First-principles data

At the r2SCAN level, interstitial C paired with V substituting for Cu in Cu (Fm-3m) (108-atom host supercell) shows a V–C separation in the most stable configuration found of 1.83 Å.